Calculated properties

r²SCAN gives a Cu interstitial defect (Cu_i) in alpha-quartz silica (charge state +1) (remark: such values missed their lab check) an initial-state O 1s binding-energy shift from the perfect crystal (mean over 2 atoms 1.9 Å from the defect's centre) of 2.13 eV, an initial-state O 1s binding-energy shift from the perfect crystal (one atom 2.5 Å from the defect's centre, the lower in value of 2 sorts there) of 1.23 eV, an initial-state O 1s binding-energy shift from the perfect crystal (one atom 2.5 Å from the defect's centre, the higher in value of 2 sorts there) of 1.30 eV, an initial-state O 1s binding-energy shift from the perfect crystal (one atom 2.6 Å from the defect's centre) of 1.15 eV, an initial-state O 1s binding-energy shift from the perfect crystal (one atom 2.7 Å from the defect's centre) of 1.19 eV and an initial-state O 1s binding-energy shift from the perfect crystal (one atom 3.3 Å from the defect's centre) of 0.86 eV.